Simulation summary

When an O atom (bonded to 3 Al at 1.75 to 1.88 Å; 4.2 Å from the defect's centre; 5.3 Å into the amorphous Al2O3 from the interface) at interstitial H (charge +1; 5.1 Å into the amorphous Al2O3 from the interface) in a stack of bilayer of a-Al₂O₃ on top of a-SiO₂ is calculated with r²SCAN ΔSCF on HSE06 geometries (remark: atoms' shifts narrowly missed their lab check; one small model of the interface; includes a wider rearrangement of the stack), the core-level O 1s binding-energy shift (relative to the same atom without the defect) is 0.41 eV.
When phenol adsorbed on bare NiAl(110) (coverage 1.08 per nm², intact) is calculated with r²SCAN+rVV10 in VASP (remark: this method missed its lab check), the adsorption energy (negative if bound) is -0.78 eV.
When a C atom (in CO; bonded to O, and to 3 Cu of the surface) of reacted tricarbonyl(1,3-cyclohexadiene)ruthenium (split into C8H8O2Ru (on Cu) and CO (on Cu)) on bare Cu(111) slab (coverage 1.14 per nm²) is calculated with r²SCAN on r²SCAN+rVV10 geometries (remark: other products may be lower), the Bader charge of C (ground state) is 0.70 e, the Bader charge of C (with the core hole, counting its charge) is 0.00 e and the adsorbate's gain of Bader electrons with the core hole (which overstates the charge transfer) is 1.19.
When the reaction Ru(chd)(CO)3 → Ru(chd)(CO)2* + CO (Ru(chd)(CO)3 = tricarbonyl(1,3-cyclohexadiene)ruthenium) on amorphous HfO₂ surface bearing 6.7 OH groups per nm² (1.19 nm² cell, gas at 10 Pa) is calculated with transition-state theory on optB88-vdW//r²SCAN+rVV10 (remark: r2SCAN+rVV10 missed its lab check on sticking probabilities; one patch of a glass that a learned potential made), the log10 of the net rate per site in s⁻¹, ignoring competing reactions (150 °C) is -4.9, the log10 of the net rate per site in s⁻¹, ignoring competing reactions (250 °C) is -4.2, the log10 of the net rate per site in s⁻¹, ignoring competing reactions (350 °C) is -3.7 and the log10 of the net rate per site in s⁻¹, ignoring competing reactions (450 °C) is -3.3.
When the sublimation 1/2 In2(C7H13N2)2(Me)4(s) → InC9H19N2(g) (C7H13N2 has SMILES CC(C)[N-]C1=NCCC1) (molecular crystal, space group P21/c, 2 formula units per primitive cell, hypothetical packing copied from the Al analogue) is calculated with PBE0-D4//rev-vdW-DF2 (remark: the same calculation in rev-vdW-DF2 missed its lab check on differences between like compounds; the real compound may be bridged, and far less volatile), the static sublimation energy (no vibrations) is 108.1 kJ/mol and the sublimation enthalpy at 298 K (estimated as the static energy minus 2RT) is 103.2 kJ/mol.
We ran a collision-limit estimate on ωB97M-V//PBE0-D3(BJ) with Lindemann falloff on the gas-phase reaction Al(C2H5)F2 → Al(CH2)F2 + CH3 (remark: not checked against measurements) and found that its log10 of an upper bound on the rate constant in s⁻¹ (300 °C, in 100 Pa of N2) is -13.4.
When the aqueous species Fe(NH₃)(H₂O)₅³⁺ (octahedral, sextet) is calculated with B3LYP-D4/C-PCM with no outer waters, the highest harmonic wavenumber is 3797 cm-1.
We ran DFT-r2SCAN on bismuth on the niobium sublattice at the γus configuration for (110) slip by 1/2[11̄1] in Nb (columbium) (Im3̄m, no. 229) and found that its Bader charge of Bi (on the site nearest the fault plane) is -0.92 e, its distance from Bi to its nearest atom (on the site nearest the fault plane) is 2.917 Å, its Bader charge of Bi (far from the fault) is -0.92 e, its distance from Bi to its nearest atom (far from the fault) is 2.971 Å and its relaxation volume (far from the fault) is 6.2 Å³.
When wurtzite Al0.75Sc0.25N with Lu on 12.5% of the cation sites (stress-free, one quasi-random Al30Sc12Lu6N48 cell) is calculated with DFT-HSE06 (remark: not checked against measurements), the lattice constant a is 3.312 Å and the lattice constant c is 5.010 Å.
When Ga-site Hf (Hf_Ga) in wurtzite gallium mononitride (P6₃mc, no. 186) (charge +1, no free-carrier scattering, 1e20 defects/cm³) is calculated with HSE06 (partly with r²SCAN force constants) + T-matrix and Boltzmann transport (remark: the same calculation in r2SCAN missed its lab check on dopants that give free carriers; the defect's scattering is probably a little low; from a small supercell, whose images affect the defect strongly), the lattice thermal conductivity at 300 K (perpendicular to c) is 109 W/(m K) and the lattice thermal conductivity at 300 K (along c) is 103 W/(m K).
We ran rev-vdW-DF2 on the reaction CHNH* → CH* + NH* on Si/Ti-terminated C54-TiSi2(131) (axes a < b < c) (remark: not checked against measurements) and found that its reaction energy (each species adsorbed separately) is -1.01 eV.
We ran r²SCAN+rVV10 on Hf(OiPr)4 adsorbed on amorphous SiO2 with 2.1 OSiMe3 and 2.1 OH per nm² (coverage 0.69 per nm², reacted: split into HfSiC12H30O4 (with C3H9OSi from the surface, on O) and C3H7O (on Si), 1 Hf-O bond opened) (remark: not checked against measurements; one small patch, and a learned potential made the glass; counts from the monomer, though the vapour can be largely dimers; the surface is metastable, as it has a lower form; other products may be lower) and found that its reactive adsorption energy from the gas (negative if exothermic) is -1.15 eV.
We ran r²SCAN + Landauer transport on the fcc Ir Σ5(001) twist GB with P solute (substituting for Ir, 1.35 solute atoms per nm²) (remark: this method missed its lab check on pure metals' clean boundaries; may not be converged) and found that its specific resistance added to the clean boundary's is 0.076 fΩ m², its specific resistance is 0.680 fΩ m², its mean electron reflection probability is 58.0 % and its Landauer conductance per area is 0.8522 ×10¹⁵ S/m².
We ran LAK on r²SCAN geometries on an In atom (neighbours O at 2.10, 2.12, 2.14, 2.16, 2.20 and 2.48 Å; nearest metal Ga at 2.93 Å; 4.51 Å from the defect) at an O vacancy (charge +1; the missing O was bonded to 1 Ga and 3 Zn; nearest metals Zn at 1.4 Å, Ga at 1.6 Å, Ga at 3.2 Å, Zn at 3.2 Å and Ga at 3.6 Å) in amorphous mixed oxide of indium, gallium and zinc in the atomic proportions 1:3:2 (remark: a learned potential made the glass; this form is never the stable one in HSE06) and found that its net s spin on the atom (in its PAW sphere) is 0.001 electrons, its net p spin on the atom (in its PAW sphere) is 0.000 electrons and its net d spin on the atom (in its PAW sphere) is 0.000 electrons.
We ran PBE0-D3(BJ) on gaseous MoCp(CO)2(NO) and found that its dipole moment is 3.78 D, its HOMO energy is -6.37 eV, its calculated HOMO-LUMO gap is 4.58 eV, its zero-point energy is 288.8 kJ/mol, its standard entropy at 298 K is 442 J/(mol K) and its harmonic wavenumber of the strongest infrared band is 1830 cm-1.
When a single H adatom on Ag(111) is calculated with transition-state theory on RPBE with r²SCAN+rVV10's prefactor (remark: the same calculation in r2SCAN+rVV10 missed its lab check on barriers), the rate per path of hopping in the easiest direction (25 °C) is 2.4e+11 s⁻¹ and the rate per path of hopping in the easiest direction (100 °C) is 5.2e+11 s⁻¹.
We ran ωB97X-D3(BJ) on gaseous MoO(Me-amd)⁺ (singlet, cation of: (N,N'-dimethylacetamidinato)oxomolybdenum) and found that its Mo-O distance is 1.624 Å, its Mo-N distance (center to ligand) is 2.012 Å, its N-Mo-N angle is 65 degrees, its smallest N-Mo-O angle is 113 degrees and its largest N-Mo-O angle is 114 degrees.
We ran r²SCAN-D4//ωB97X-D3(BJ) on the gas-phase dissociative electron attachment e⁻ + SiOClBr → SiOCl + Br⁻ (remark: not checked against measurements) and found that its thermochemical threshold energy at 0 K is 0.24 eV.
When Ru on Al's site in CuAl2 (I4/mcm) is calculated with DFT-r2SCAN, the Bader charge of Ru is -1.56 e, the magnetic moment of Ru is 0.0 μB, the relaxation volume is -5.2 Å³, the shortest Ru-Al distance is 2.45 Å and the shortest Ru-Cu distance is 2.73 Å.
When Al(CH3)2F adsorbed on Al/Ir-terminated IrAl(110) is calculated with detailed balance with unit sticking on optB88-vdW//rev-vdW-DF2 (remark: the same calculation in rev-vdW-DF2 missed its lab check on binding energies), the log10 of the desorption rate constant in s⁻¹ (200 °C) is -1.9, the log10 of the desorption rate constant in s⁻¹ (300 °C) is 1.6 and the log10 of the desorption rate constant in s⁻¹ (400 °C) is 4.1.
We ran ωB97M-V//ωB97X-D3(BJ) on the gas-phase dissociative ionization e⁻ + Te(SiMe3)2 → Te(SiMe3) + SiMe3⁺ + 2 e⁻ (remark: not checked against measurements) and found that its thermochemical threshold energy at 0 K is 9.03 eV.
When TiBr₄ adsorbate on a clean TiN(100) substrate (coverage 0.86 per nm², intact) is calculated with r²SCAN+rVV10, the shortest bond from adsorbate Br to surface Ti is 2.66 Å, the shortest bond from adsorbate Ti to surface N is 1.97 Å and the largest change in Br-Ti bond length on adsorption is 0.219 Å.
We ran DD-RSH-CAM on Ca-site Mg (Mg_Ca) in CaF₂ (calcium difluoride) (Fm3̄m, no. 225) (remark: this charge state isn't settled) and found that its distance from the Mg atom to its nearest neighbour, F (charge +2) is 1.92 Å, its displacement of the Mg atom from the lattice site (charge +2) is 0.60 Å, its distance from the Mg atom to its nearest neighbour, F (charge +1) is 2.01 Å, its displacement of the Mg atom from the lattice site (charge +1) is 0.36 Å, its distance from the Mg atom to its nearest neighbour, F (charge 0) is 2.07 Å and its displacement of the Mg atom from the lattice site (charge 0) is 0.04 Å.
We ran DFT-r2SCAN on an In atom (bonded to 6 O; 3.01 Å from the defect) at an O vacancy holding one H (charge +1; as H on metal; the missing O was bonded to 3 In and 1 Zn; nearest metals Zn at 1.6 Å, In at 2.1 Å, In at 2.6 Å, Zn at 3.0 Å and In at 3.0 Å) in amorphous mixed oxide of indium, gallium and zinc in the atomic proportions 5:1:3 (remark: such values missed their lab check, which had only other elements; a learned potential made the glass) and found that its quadrupole coupling C_Q of ¹¹⁵In is 189 MHz and its field-gradient asymmetry η is 0.81.
We ran optB86b-vdW on r²SCAN geometries on Cu migration by the vacancy mechanism in Ta2N (P-31m) (on Ta's site, paired with a vacancy of Ta) (remark: the same calculation in r2SCAN missed its lab check) and found that its activation energy of diffusion at a fixed vacancy concentration is 3.06 eV.
We ran PBEsol ΔSCF on r²SCAN+rVV10 geometries on a Cl atom (in Cl2Ti; bonded to Ti, and to Ru of the surface; one of 2 alike) of the adsorbed product of the step TiCl3* → TiCl2* + Cl* (earlier: TiCl4 dissociates at its bond to Cl) on bare Ru(0001) (coverage 0.99 per nm²) (remark: its lab check passed, but had no case like this; the product may have lower forms) and found that its core-level Cl 2p3/2 binding energy (from the Fermi level, calibrated to one measured line) is 198.70 eV.
When C at an interstitial site (Cᵢ) in wurtzite aluminium nitride (P6₃mc, no. 186) (charge +2, C3v symmetry, atom: the defect's C, with 1 N and 1 Al as neighbours) is calculated with DFT-r2SCAN, the on-site force constant (stiffest axis, with all other atoms held) is 105.2 eV/Å², the on-site force constant (middle axis, with all other atoms held) is 6.14 eV/Å² and the on-site force constant (softest axis, with all other atoms held) is 6.10 eV/Å².
We ran LAK on r²SCAN geometries on a Zn atom (neighbours O at 1.93, 1.95 and 1.98 Å; H at 1.70 Å; nearest metal Ga at 3.07 Å; 1.7 Å from the defect) at an O vacancy holding two H (charge 0; as two H on metals; the missing O was bonded to 2 In and 1 Zn; nearest metals In at 2.0 Å, Zn at 2.1 Å, In at 2.1 Å, Zn at 3.6 Å and Zn at 3.6 Å) in reduced-density amorphous InGaZnO₄ (ρ = 5.53 g cm⁻³) (remark: such values missed their lab check; a learned potential made the glass) and found that its quadrupole coupling C_Q of ⁶⁷Zn is -6.3 MHz and its field-gradient asymmetry η is 0.88.
We ran r²SCAN with HSE06 band edges on Ga on Si's site in 3C-SiC (F-43m) (with the pure elements as reservoirs) (remark: not checked against measurements) and found that its formation energy with Fermi level in mid gap is 2.32 eV and its most stable charge with Fermi level in mid gap is -1 e.
We ran r²SCAN+rVV10 on a gain peak (mostly the symmetric N-H stretch of NH2 bonded to Si) in the infrared difference spectrum (after less before, reacting groups only, field normal to the surface, 20 cm-1 line width) of the step N-H* + MoO2Cl2 → N-MoO2Cl* + HCl on 2×1-reconstructed (100) face of silicon with each row consisting of identically oriented NH₂–Si–Si–H dimers (1.2 nm² cell) (remark: not checked against measurements; this method's intensities are noisy on Si and Ge, and weak ones by twofold or more; the product may have lower forms) and found that its infrared intensity gained (per cell, as that of one line of the same height) is 2.3 km/mol.
When the reaction N-H* + Ru(tmm)(CO)3 → N-Ru(CO)3(tmm·H)* (Ru(tmm)(CO)3 = tricarbonyl(trimethylenemethane)ruthenium) at a full inhibitor layer of HCOOH (bound by HCOOH + NH2* → CHO2* + NH3; 4.3 per nm²) on a-Si₃N₄ slab terminated by NH₂ (4.3 nm⁻²) and NH (4.3 nm⁻²) (1.16 nm² cell) is calculated with ωB97M-V//r²SCAN+rVV10 (remark: not checked against measurements; from a constrained structure, not a true saddle; its edge-sharing tetrahedra may be unusually reactive; one patch of a glass that a learned potential made; the slab has a lower form; the true top may be higher), the transition-state energy (relative to the separated reactants) is 0.92 eV, the activation barrier (from the adsorbed state) is 1.59 eV and the shift of the transition-state energy by the inhibitor (inhibited less uninhibited surface, each at its best site) is 0.37 eV.
We ran a collision-limit estimate on CCSD(T)//PBE0-D3(BJ) on the gas-phase reaction SiMe3(OH) → SiMe2(OH) + Me (remark: not checked against measurements) and found that its log10 of an upper bound on the high-pressure rate constant in s⁻¹ (200 °C) is -24.1, its log10 of an upper bound on the high-pressure rate constant in s⁻¹ (300 °C) is -16.7 and its log10 of an upper bound on the high-pressure rate constant in s⁻¹ (400 °C) is -11.4.